r2SCAN + harmonic transition-state theory predicts that a regular O atom near the interface of amorphous Al2O3 on β-Ga2O3(-201) (5.0 Å into the amorphous Al2O3 from interface 1, total charge +1, reaction: O-H → H on another O, sought towards the channel's middle) (remark: one path at one site in one model; the products have a lower arrangement; only H's modes are counted; no tunnelling; not checked against measurements) has a hydrogen-to-deuterium isotope effect on the backward reaction rate at 125 °C of 3.9 and a hydrogen-to-deuterium isotope effect on the backward reaction rate at 400 °C of 2.4.
HSE06 on r2SCAN geometries predicts that an interstitial Ga solute atom in hydrogenated amorphous silicon carbonitride SiCN:H (21% H) (charge +3, Fermi level at the gap centre, ⟨lowest-energy site⟩ averaged over the simulation cells) (remark: not checked against measurements; the glass is a bond-switching model; the guest binds to a flaw of the glass in some cells; the glass settled further in some cells) has a solution energy with a gas-phase Ga atom as reference of -0.38 eV.
a collision-limit estimate on PBE0-D3(BJ) gives the gas-phase reaction Zn(CH2tBu)Cl → ZnCl + CH2tBu (remark: not checked against measurements) an upper limit of log10 k∞ (k∞ in s⁻¹) at 200 °C of -12.6, an upper limit of log10 k∞ (k∞ in s⁻¹) at 300 °C of -7.0 and an upper limit of log10 k∞ (k∞ in s⁻¹) at 400 °C of -3.1.
ωB97M-V//r2SCAN+rVV10 predicts that acetic acid adsorbed on bare β-Si3N4(0001) (coverage 0.67 per nm², reacted: split into C2H3O (on N and Si) and OH (on Si), 1 C-O bond opened) (remark: not checked against measurements; the surface is metastable, as it has a lower form; other products may be lower) has an adsorption energy of the reacted state relative to the gas-phase molecule (negative if exothermic) of -6.07 eV.
rev-vdW-DF2//r2SCAN+rVV10 gives the reaction O-H* + WF6 → O-WF5* + HF (first ligand exchange) on hydroxylated monoclinic ZrO2(-111), with 4.5 bridging OH per nm² (1.33 nm² cell) (remark: r2SCAN+rVV10 missed its lab check on barriers; other bonds change too) an activation barrier (from the start of the path) of 0.79 eV, a ΔE‡ relative to separated reactants of -1.44 eV and a back-reaction barrier from the surface-bound products of 1.16 eV.
transition-state theory with Eckart tunneling on PBE0-D3(BJ)//ωB97X-D3(BJ) predicts that the gas-phase addition pathway from MoO2Br2 + BH3 to MoH(O)(BH2O)Br2 (remark: not checked against measurements; in ωB97M-V at 300 °C it's limited by collisions, so only an upper bound; overstated, as the saddle lies below the reactants; may be far slower at low pressure) has a log10(k∞/cm³ molecule⁻¹ s⁻¹) at 100 °C of -9.2, a log10(k∞/cm³ molecule⁻¹ s⁻¹) at 200 °C of -9.2, a log10(k∞/cm³ molecule⁻¹ s⁻¹) at 300 °C of -9.1 and a log10(k∞/cm³ molecule⁻¹ s⁻¹) at 400 °C of -9.2.
HSE06 (relaxed in HSE06) predicts that an O vacancy with one H inside, in amorphous GaZnO (cation ratio Ga:Zn = 2:1) (averaged across sites, EF at the CBM, relative to half the O2 and half the H2 energies) (remark: a learned potential made the glass; not checked against measurements; some of its traps are shallow in r2SCAN, and may ionise in a larger cell) has a defect formation energy E^f[X^q] for q = -1 of 4.33 eV.
BEEF-vdW on rescaled rev-vdW-DF2 geometries gives Hf in place of one Ir atom 2.2 Å below the Ir(111) surface (remark: the same calculation in rev-vdW-DF2 missed its lab check on pure metals) a substitution energy E_sub (Hf on the Ir site, elemental solid reference states) of -3.11 eV and an energy change on moving the impurity to this site from an equivalent site 4.4 Å below the surface of -0.67 eV.
scalar-relativistic r2SCAN predicts that a neutral Ne atom interacting with a neutral Tl atom in vacuum (lowest-energy state found, classical scattering from the repulsive branch, Ne incident on Tl at rest, as a function of laboratory energy) (remark: not checked against measurements) has a stopping cross section due to elastic nuclear collisions at 110 eV of 67.7 eV Å², a stopping cross section due to elastic nuclear collisions at 330 eV of 121 eV Å², a stopping cross section due to elastic nuclear collisions at 1099 eV of 206 eV Å² and a stopping cross section due to elastic nuclear collisions at 3296 eV of 305 eV Å².
LAK on r2SCAN geometries gives an O atom (bonded to 2 In and 1 Ga; 3.08 Å from the defect) at interstitial H (charge -1; as a hydroxyl; nearest metals Ga at 2.5 Å, Ga at 2.6 Å, In at 2.8 Å, Ga at 3.1 Å and Ga at 3.1 Å) in amorphous indium gallium zinc oxide with an atomic ratio of In:Ga:Zn = 2:1:1 (remark: such values missed their lab check; a learned potential made the glass; it may ionize in a larger cell; metals trap two of the electrons, and in HSE06 such forms are almost never as stable as charge +1; includes a lasting rearrangement of the glass) a ¹⁷O quadrupole coupling C_Q (eQV_zz/h) of 3.88 MHz.
HSE06 gives a single Co atom adsorbed on a suspended 2H-MoTe2 monolayer (remark: the same atoms are lower as another defect; a hybrid suits the metal reservoir poorly; not checked against measurements) a neutral-defect formation energy with μ_Co from hcp Co of 2.19 eV.
r2SCAN on r2SCAN+rVV10 geometries gives a Hf atom (in C6H17HfN2O; bonded to 2 N and O, and to 2 O of the surface) of the adsorbed product of the step O-Hf(NEtMe)3* + H2O → O-Hf(NEtMe)2(OH)* + HNEtMe (earlier: Hf(NEtMe)4 binds at O-H and loses NEtMe as HNEtMe) on hydroxylated m-HfO2(-111) slab with 2.3 singly coordinated and 2.3 bridge-bonded OH groups per nm² of surface (surface coverage 0.76 nm⁻²) (remark: the product may have lower forms) a Bader charge on Hf in the ground state of 2.46 e, a Bader charge of Hf with the core hole (hole charge included) of 2.53 e and a screening electrons gained by the adsorbate with the core hole (Bader count, which overstates charge transfer) of 0.39.